Computed values

We ran HSE on BaZr<sub>2</sub>F<sub>10</sub> (C2/c) and found that its computed electronic band gap is 8.3 eV.

We ran HSE on Sc<sub>11</sub>InAl<sub>12</sub>N<sub>24</sub> (Pm) and found that its computed electronic band gap is 4.2 eV.

We ran r²SCAN on La<sub>3</sub>CdAlS<sub>7</sub> (P6<sub>3</sub>) and found that its computed electronic band gap is 2.8 eV.

We ran HSE on Al<sub>31</sub>SbN<sub>32</sub> (P-43m) and found that its computed electronic band gap is 0.8 eV.